Computed values

According to HSE06, wurtzite Al0.67Sc0.33N with Ca on 6.25% of the cation sites and compensating vacancies on 2.08% of the N sites (stress-free, one quasi-random Al29Sc16Ca3N47 cell, single domain) (remark: not checked against measurements) has an elastic stiffness coefficient c11 (Voigt notation) of 264 GPa, an elastic stiffness coefficient c12 (Voigt notation) of 134 GPa, an elastic stiffness coefficient c13 (Voigt notation) of 121 GPa, an elastic stiffness coefficient c33 (Voigt notation) of 196 GPa and an elastic stiffness coefficient c44 (Voigt notation) of 96 GPa.

At the HISS level, a-In-Ga-Zn-O (In:Ga:Zn = 1:1:2) containing an F_i defect (fluoride site at q = -1, bond lengths F–Ga 1.90 Å and F–In 2.22 Å, E_F at the CBM, referenced to ½F₂) (remark: a learned potential made the glass; not checked against measurements; one site in one model; includes a lasting rearrangement of the glass) shows a charged-state formation energy (q = -1) of -3.56 eV.